Computed values

SrPdZnGa2 intermetallic (space group I-4m2, #119), (100) slab, 8.7 Å thick film by DFT (r2SCAN) → mean NN distance 2.632 Å, extent of the slab's atomic coordinates along the surface normal 7.115 Å, shortest interatomic distance 2.502 Å
AuCu3 intermetallic (space group I4/mmm, #139), (100) slab, 5.6 Å thick film by DFT (r2SCAN) → mean NN distance 2.583 Å, extent of the slab's atomic coordinates along the surface normal 3.816 Å, shortest interatomic distance 2.564 Å
ordered Ga0.75Al0.25P0.25Sb0.75 (space group P3m1, #156), (11-20) slab, 6.3 Å thick film by hybrid DFT (HSE06) → mean NN distance 2.525 Å, extent of the slab's atomic coordinates along the surface normal 4.851 Å, shortest interatomic distance 2.305 Å
TiFeCoGa (space group F-43m), (110) surface, 8.1 Å film by DFT (r2SCAN) (remark: doubtful) → mean NN distance 2.432 Å, extent of the slab's atomic coordinates along the surface normal 6.361 Å, shortest interatomic distance 2.394 Å
Pt4NiAg (space group P4/mmm), (101) surface, 10.7 Å film by DFT (r2SCAN) → mean NN distance 2.627 Å, extent of the slab's atomic coordinates along the surface normal 9.621 Å, shortest interatomic distance 2.530 Å
WPt5 intermetallic (space group Cmmm, #65), (010) slab, 11.7 Å thick film by DFT (r2SCAN) → mean NN distance 2.694 Å, extent of the slab's atomic coordinates along the surface normal 9.555 Å, shortest interatomic distance 2.673 Å
CdHg4S2Se3 (space group Imm2), (010) surface, 8.5 Å film by DFT (r2SCAN) → mean NN distance 2.549 Å, extent of the slab's atomic coordinates along the surface normal 7.127 Å, shortest interatomic distance 2.474 Å
Ru4Ir4Co intermetallic (space group I4/mmm, #139), (110) slab, 11.3 Å thick film by DFT-PBEsol → mean NN distance 2.575 Å, extent of the slab's atomic coordinates along the surface normal 9.290 Å, shortest interatomic distance 2.554 Å
IrPdSi2 (space group P21/m), (010) surface, 8.8 Å film by DFT-PBEsol → mean NN distance 2.360 Å, extent of the slab's atomic coordinates along the surface normal 6.848 Å, shortest interatomic distance 2.307 Å
ordered Mg2In2.5Ga0.5, (001) film, ca. 14 Å thick, in the ordered crystal's own setting, outermost In sites occupied by Hg by DFT-PBEsol → mean NN distance 2.930 Å, thickness excluding van der Waals radii 11.61 Å, nearest-neighbour distance from a substitution site to the rest of the slab 2.844 Å
Pt2Ni intermetallic (space group I41/amd, #141), (001) slab, 17.1 Å thick film by DFT (r2SCAN) → mean NN distance 2.655 Å, extent of the slab's atomic coordinates along the surface normal 15.43 Å, shortest interatomic distance 2.620 Å
TiPd (space group P21/m), (010) surface, 13.6 Å film by DFT (r2SCAN) → mean NN distance 2.651 Å, extent of the slab's atomic coordinates along the surface normal 11.29 Å, shortest interatomic distance 2.602 Å